First-principles data

Calculations on AgCo$_3$ (space group Pm$\bar{3}$m, No. 221) (on the lattice of RhCo3) with MACE-MPA-0 (machine-learned potential) yield a B$_0$ of 218 GPa.